## gas-phase reaction Ti(N(CH3)2)4 + SiH3NHSiH3 → Ti(N(SiH3)2)(N(CH3)2)3 + HN(CH3)2, second reactant: a molecular model of an imide bridge; surface modeled: silicon nitride
ωB97M-V//ωB97X-D3(BJ) results
remark: not checked against measurements; one step's saddle wasn't found in DFT
singlet TS enthalpy at 298 K with respect to the isolated reactants (step 2 of 2): 31.5 kJ mol⁻¹

## gas-phase ligand exchange W((CH3)3CN)2(N(CH3)2)2 + AlH3 → WH((CH3)3CN)2(N(CH3)2) + AlH2(N(CH3)2)
r²SCAN-D4//ωB97X-D3(BJ) (ωB97X-V for some structures) results
remark: not checked against measurements
singlet TS enthalpy at 298 K with respect to the isolated reactants (step 2 of 2): -103.6 kJ mol⁻¹